First-principles data

According to Boltzmann equation in r2SCAN, SrLaAlSiO₆ (space group F4̄3m, No. 216) (temperature: 600) has a r2SCAN direction-averaged lattice thermal conductivity κ$_{L}$ at 600 K of 6.6 W m⁻¹ K⁻¹, a lattice thermal conductivity along the least conductive direction at 600 K (BTE, r2SCAN) of 6.61 W m⁻¹ K⁻¹, an anisotropy factor κ$_{lat}$(max)/κ$_{lat}$(min) at T = 600 K from the BTE with the r2SCAN meta-GGA of 1.00, a r2SCAN BTE mode-averaged phonon linewidth normalized by frequency at 600 K of 3.90 % and a relative coherence contribution to the lattice thermal conductivity at 600 K (BTE, r2SCAN) of 15.00 %.

At the Boltzmann equation in r2SCAN level, silicon dioxide (SiO$_{2}$) (space group I-42d) (temperature: 600) shows a r2SCAN direction-averaged lattice thermal conductivity κ$_{L}$ at 600 K of 5.3 W m⁻¹ K⁻¹, a lattice thermal conductivity along the least conductive direction at 600 K (BTE, r2SCAN) of 5.11 W m⁻¹ K⁻¹, an anisotropy factor κ$_{lat}$(max)/κ$_{lat}$(min) at T = 600 K from the BTE with the r2SCAN meta-GGA of 1.04, a r2SCAN BTE mode-averaged phonon linewidth normalized by frequency at 600 K of 5.60 % and a relative coherence contribution to the lattice thermal conductivity at 600 K (BTE, r2SCAN) of 15.00 %.

At the Boltzmann equation in r2SCAN level, BeAl2SiO6 (space group Pnma) (temperature: 600) shows a r2SCAN direction-averaged lattice thermal conductivity κ$_{L}$ at 600 K of 8.4 W m⁻¹ K⁻¹, a lattice thermal conductivity along the least conductive direction at 600 K (BTE, r2SCAN) of 7.50 W m⁻¹ K⁻¹, an anisotropy factor κ$_{lat}$(max)/κ$_{lat}$(min) at T = 600 K from the BTE with the r2SCAN meta-GGA of 1.30, a r2SCAN BTE mode-averaged phonon linewidth normalized by frequency at 600 K of 1.80 % and a relative coherence contribution to the lattice thermal conductivity at 600 K (BTE, r2SCAN) of 19.00 %.

At the Boltzmann equation in r2SCAN level, double perovskite strontium aluminum niobate (temperature: 600) shows a r2SCAN direction-averaged lattice thermal conductivity κ$_{L}$ at 600 K of 4.5 W m⁻¹ K⁻¹, a lattice thermal conductivity along the least conductive direction at 600 K (BTE, r2SCAN) of 4.51 W m⁻¹ K⁻¹, an anisotropy factor κ$_{lat}$(max)/κ$_{lat}$(min) at T = 600 K from the BTE with the r2SCAN meta-GGA of 1.00, a r2SCAN BTE mode-averaged phonon linewidth normalized by frequency at 600 K of 4.90 % and a relative coherence contribution to the lattice thermal conductivity at 600 K (BTE, r2SCAN) of 22.00 %.